DFT results

We ran LDA on the lanthanum scandium aluminum oxide La2ScAlO6 in R-3 (remark: doubtful) and found that its hole mass (harmonic mean over directions) is 1.017 m_e.
When LiH2OBr in Cmcm is calculated with PBE+D3, the calculated smallest direct gap is 4.676 eV.